Calculated properties

## (10-1)-oriented Ca2ZrTiN4 surface [P2/m, No. 10], top layer N, then CaZr, from the bulk band edges
HSE06 results
electron affinity: 2.30 eV

## ZnAl2Te4 [I-4], Te on Al's site, site 2b at 0 0 0.5
r²SCAN+rVV10 with HSE06 band edges results
remark: further charges may be stable
emission width at 300 K (hole capture at charge -1): 0.26 eV